DFT results

BaCl2 (P-62m), (10-10) surface by r²SCAN+rVV10 => IP 7.2 eV
Na7VO6 (sodium vanadium oxide) (P213), (110) slab by DFT-r2SCAN => IP 3.3 eV
(001) Nb2O2BrF5 surface (P-1) by r²SCAN+rVV10 => IP 8.3 eV
Sc2Se3 (scandium selenide) (R-3c), (0001) slab by DFT-r2SCAN => IP 6.8 eV
Tl2CdSe2 (Ibam), (010) surface by r²SCAN+rVV10 => IP 5.1 eV
Th2HfO6 (thorium hafnium oxide) (Pbcn), (311) slab by DFT-r2SCAN => IP 6.3 eV
Ag2TiO3 (silver titanium oxide) (Cmc21), (100) slab by DFT-r2SCAN => IP 5.6 eV
SrSi8 (P-3m1), (0001) surface by DFT-r2SCAN => IP 2.3 eV
(110) Ge3N4 surface (I-43d) by DFT-r2SCAN => IP 5.8 eV
BiInO3 (bismuth indium oxide) (P-1), (010) slab by DFT-r2SCAN => IP 5.5 eV
(100) Mn3O2Se surface (C2/c) by DFT-r2SCAN => IP 4.6 eV
MgTe (magnesium telluride) (P42/mmc), (211) slab by r²SCAN+rVV10 => IP 6.0 eV